Simulation summary

At the rev-vdW-DF2 on r2SCAN+rVV10 geometries level, one Sn atom on suspended single-layer 1H-WS2 containing one W vacancy (remark: not checked against measurements; leaving the opening costs more) shows a trans-sheet penetration energy barrier measured from the deepest adsorption or binding site of 1.71 eV.

At the HSE06+rVV10 on r2SCAN+rVV10 geometries level, one Ga atom on free-standing monolayer GaSe with one Se vacancy in the upper face (remark: not checked against measurements; may not be converged) shows a trans-sheet penetration energy barrier measured from the deepest adsorption or binding site of 2.93 eV.

At the RPBE on r2SCAN+rVV10 geometries level, single Ru atom on freestanding monolayer 1H-MoTe2 with an O_Te substitutional defect in the upper face (remark: not checked against measurements; assumes that the spin changes freely) shows a trans-sheet penetration energy barrier measured from the deepest adsorption or binding site of 1.50 eV.

According to RPBE on r2SCAN+rVV10 geometries, single Cu atom on freestanding InSe monolayer with one Se vacancy in the top Se layer (remark: not checked against measurements; leaving the opening costs more) has a trans-sheet penetration energy barrier measured from the deepest adsorption or binding site of 1.00 eV.

According to RPBE on r2SCAN+rVV10 geometries, one Rh atom on free-standing monolayer 1H-MoTe2 with one Mo vacancy (remark: not checked against measurements; leaving the opening costs more) has a trans-sheet penetration energy barrier measured from the deepest adsorption or binding site of 3.87 eV.

At the HSE06+rVV10 on r2SCAN+rVV10 geometries level, single Nb atom on unsupported 1H-phase MoS2 monolayer with a Mo vacancy and three of the S atoms bonded to it also missing, cut from the upper face (remark: not checked against measurements; leaving the opening costs more) shows a trans-sheet penetration energy barrier measured from the deepest adsorption or binding site of 1.62 eV.

According to RPBE on r2SCAN+rVV10 geometries, one Zn atom on free-standing pristine monolayer 1T-PtSe2 (remark: not checked against measurements) has a trans-sheet penetration energy barrier measured from the deepest adsorption or binding site of 2.28 eV.

According to r2SCAN+rVV10, lone Fe atom on a substrate-free pristine GaS single layer (remark: not checked against measurements) has a trans-sheet penetration energy barrier measured from the deepest adsorption or binding site of 2.05 eV.

According to rev-vdW-DF2 on r2SCAN+rVV10 geometries, single Ga atom on unsupported 1H-phase WS2 monolayer with a W vacancy and three of the S atoms bonded to it also missing, cut from the upper face (remark: not checked against measurements; leaving the opening costs more) has a trans-sheet penetration energy barrier measured from the deepest adsorption or binding site of 0.70 eV.

At the RPBE on r2SCAN+rVV10 geometries level, one Re atom on a perfect, vacancy-free 1H-MoS2 ML sheet (freestanding) (remark: not checked against measurements; the top is a crossing of two electronic states; assumes that the spin changes freely; a lower state that displaces an atom of the sheet isn't counted) shows a trans-sheet penetration energy barrier measured from the deepest adsorption or binding site of 2.71 eV.

At the r2SCAN+rVV10 level, single Rh atom on freestanding graphene with a divacancy whose 4 edge carbons each bind a single H (remark: not checked against measurements; leaving the opening costs more) shows a trans-sheet penetration energy barrier measured from the deepest adsorption or binding site of 0.95 eV.

According to r2SCAN+rVV10, an Ir adatom on suspended graphene with a double vacancy in which 4 of the edge carbons are substituted by O (remark: not checked against measurements; a lower state that displaces an atom of the sheet isn't counted) has a trans-sheet penetration energy barrier measured from the deepest adsorption or binding site of 1.89 eV.

At the RPBE on r2SCAN+rVV10 geometries level, single W atom on freestanding GaSe monolayer with one Se vacancy in the top Se layer (remark: not checked against measurements; assumes that the spin changes freely; leaving the opening costs more) shows a trans-sheet penetration energy barrier measured from the deepest adsorption or binding site of 4.91 eV.

At the RPBE on r2SCAN+rVV10 geometries level, one Cr atom on free-standing monolayer h-BN with a 21.8° tilt boundary of pentagons and heptagons, with N-N bonds (remark: not checked against measurements) shows a trans-sheet penetration energy barrier measured from the deepest adsorption or binding site of 2.96 eV.

At the RPBE on r2SCAN+rVV10 geometries level, one Sn atom on free-standing monolayer InSe with one Se vacancy in the upper face (remark: not checked against measurements; assumes that the spin changes freely) shows a trans-sheet penetration energy barrier measured from the deepest adsorption or binding site of 1.97 eV.

At the HSE06+rVV10 on r2SCAN+rVV10 geometries level, single Cd atom on freestanding graphene with a V3 defect (remark: not checked against measurements; leaving the opening costs more) shows a trans-sheet penetration energy barrier measured from the deepest adsorption or binding site of 0.36 eV.